| Formula | Space group | System | Functional | Remark | Result |
|---|---|---|---|---|---|
| Rh2In2Sn | P4/mbm | Ge substituting for Sn, 1 in 6 | PET-MAD-S 1.6 (machine-learned potential) | - | substitution energy E<sub>sub</sub> -0.06 eV |
| SrTiNiAs<sub>2</sub>(100) | No. 119 | film thickness 5.9 Å | HSEsol | doubtful | spin polarization ratio near the Fermi energy -52.80 % |
| Pt<sub>6</sub>S<sub>7</sub>O | No. 155 | - | r2SCAN-L | doubtful: it includes the strain energy of another functional's geometry | formation energy referenced to the Pm-3n phases of Pt<sub>3</sub>O<sub>4</sub> and Pt<sub>3</sub>S<sub>4</sub> 36.99 meV/atom |
| VB<sub>3</sub>(11-20) | No. 166 | film thickness 5.8 Å | HSE06 | - | average DOS within approximately ±0.2 eV of the Fermi level 0.195 states/eV per atom |